Formula, Symmetry, Functional, Remark, Highest phonon wavenumber at q = 0 (without LO–TO splitting) [cm-1]
In2GaAl2As5, Cm, PBEsol, without LO-TO splitting, 350
In4AlP3As2, Cm, MACE-MPA-0 (machine-learned potential), without LO-TO splitting, 395
InGaSSe, R3m, PET-MAD-S 1.6+D3(BJ) (machine-learned potential), without LO-TO splitting, 308
FeNi2, I4/mmm, EAM (force field), without LO-TO splitting, 262